DFT results

Within r2SCAN+rVV10, Ag2La5N2 [Ima2, #46] is found to have an electrons per atom (filled shells, N 2p) of 3.9 and a band centre from the Fermi level (filled shells, N 2p) of -2.89 eV.

Within r²SCAN, Ag4EuIn8 [I4/mmm, #139] is found to have an electrons per atom (filled shells, In 5s) of 1.2, a band centre from the Fermi level (filled shells, In 5s) of -5.57 eV, an electrons per atom (filled shells, In 5p) of 2.1 and a band centre from the Fermi level (filled shells, In 5p) of -3.56 eV.

Within r²SCAN, B4Fe4Mg [P42/n, #86] is found to have an electrons per atom (filled shells, Fe 3d) of 6.8, a band centre from the Fermi level (filled shells, Fe 3d) of -2.59 eV, an electrons per atom (filled shells, B 2p) of 2.8 and a band centre from the Fermi level (filled shells, B 2p) of -4.34 eV.

AgMg11Sr [C2/m, #12] was studied in r²SCAN, where its electrons per atom (filled shells, Ag 4d) equals 9.9 and its band centre from the Fermi level (filled shells, Ag 4d) equals -5.22 eV.

Within r2SCAN+rVV10, Cs2Cu2Se4Ti [P42/mcm, #132] is found to have an electrons per atom (filled shells, Cs 5p) of 6.0, a band centre from the valence band top (filled shells, Cs 5p) of -8.73 eV, an electrons per atom (filled shells, Cu 3d) of 9.7, a band centre from the valence band top (filled shells, Cu 3d) of -1.82 eV, an electrons per atom (filled shells, Ti 3d) of 2.8 and a band centre from the valence band top (filled shells, Ti 3d) of -2.24 eV.

Within r2SCAN+rVV10, C18H15IO [P21] is found to have an electrons per atom (filled shells, C 2p) of 2.9, a band centre from the valence band top (filled shells, C 2p) of -4.36 eV, an electrons per atom (filled shells, H 1s) of 0.7, a band centre from the valence band top (filled shells, H 1s) of -5.30 eV, an electrons per atom (filled shells, O 2p) of 4.4 and a band centre from the valence band top (filled shells, O 2p) of -3.52 eV.

Within r²SCAN, CoMoZn [I4mm, #107] is found to have an electrons per atom (filled shells, Mo 4d) of 5.5, a band centre from the Fermi level (filled shells, Mo 4d) of -2.60 eV, an electrons per atom (filled shells, Co 3d) of 7.8, a band centre from the Fermi level (filled shells, Co 3d) of -2.62 eV, an electrons per atom (filled shells, Zn 3d) of 9.9 and a band centre from the Fermi level (filled shells, Zn 3d) of -7.39 eV.

AuI4In [I-4, #82] was studied in r2SCAN+rVV10, where its electrons per atom (filled shells, Au 5d) equals 9.8, its band centre from the valence band top (filled shells, Au 5d) equals -2.44 eV, its electrons per atom (filled shells, In 5s) equals 1.1, its band centre from the valence band top (filled shells, In 5s) equals -6.33 eV, its electrons per atom (filled shells, In 5p) equals 1.6 and its electrons per atom (filled shells, I 5p) equals 5.2.

Ir3NiSc2Si4 [P-4m2, #115] was studied in r²SCAN, where its electrons per atom (filled shells, Sc 3d) equals 1.8, its band centre from the Fermi level (filled shells, Sc 3d) equals -2.31 eV, its electrons per atom (filled shells, Ni 3d) equals 8.9, its band centre from the Fermi level (filled shells, Ni 3d) equals -2.49 eV, its electrons per atom (filled shells, Ir 5d) equals 8.2 and its band centre from the Fermi level (filled shells, Ir 5d) equals -3.73 eV.

Ag2Al2Au5 [C2/m, #12] was studied in r²SCAN, where its electrons per atom (filled shells, Ag 4d) equals 9.8, its band centre from the Fermi level (filled shells, Ag 4d) equals -4.89 eV, its electrons per atom (filled shells, Au 5d) equals 9.7, its band centre from the Fermi level (filled shells, Au 5d) equals -4.90 eV, its electrons per atom (filled shells, Al 3p) equals 2.5 and its band centre from the Fermi level (filled shells, Al 3p) equals -4.25 eV.

Within r²SCAN, SiTi3 [I4/mmm, #139] is found to have an electrons per atom (filled shells, Ti 3d) of 3.0, a band centre from the Fermi level (filled shells, Ti 3d) of -1.56 eV, an electrons per atom (filled shells, Si 3p) of 3.3 and a band centre from the Fermi level (filled shells, Si 3p) of -3.43 eV.

Within r2SCAN+U, HoMoO6Sr2 [P21/c, #14] is found to have an electrons per atom (filled shells, Ho 5d) of 1.3, a band centre from the valence band top (filled shells, Ho 5d) of -4.02 eV, an electrons per atom (filled shells, Mo 4d) of 3.5, a band centre from the valence band top (filled shells, Mo 4d) of -4.93 eV, an electrons per atom (filled shells, O 2p) of 5.0 and a band centre from the valence band top (filled shells, O 2p) of -3.45 eV.

Within r²SCAN, C12A7 [I-4, #82] is found to have an electrons per atom (filled shells, Al 3p) of 0.7, a band centre from the valence band top (filled shells, Al 3p) of -4.66 eV, an electrons per atom (filled shells, O 2p) of 5.3 and a band centre from the valence band top (filled shells, O 2p) of -3.61 eV.

rhombohedral double perovskite Ba2IrLaO6 was studied in r²SCAN, where its electrons per atom (filled shells, Ir 5d) equals 6.2, its band centre from the Fermi level (filled shells, Ir 5d) equals -4.60 eV, its electrons per atom (filled shells, O 2p) equals 4.9 and its band centre from the Fermi level (filled shells, O 2p) equals -3.44 eV.

Within r²SCAN, Pt4TaZn3 [P4/mmm, #123] is found to have an electrons per atom (filled shells, Ta 5d) of 4.0, a band centre from the Fermi level (filled shells, Ta 5d) of -2.99 eV, an electrons per atom (filled shells, Pt 5d) of 9.2, a band centre from the Fermi level (filled shells, Pt 5d) of -3.76 eV, an electrons per atom (filled shells, Zn 3d) of 10 and a band centre from the Fermi level (filled shells, Zn 3d) of -7.51 eV.

Within r²SCAN, AlCaZn17 [R3m, #160] is found to have an electrons per atom (filled shells, Zn 3d) of 10, a band centre from the Fermi level (filled shells, Zn 3d) of -7.84 eV, an electrons per atom (filled shells, Al 3p) of 3.2 and a band centre from the Fermi level (filled shells, Al 3p) of -3.40 eV.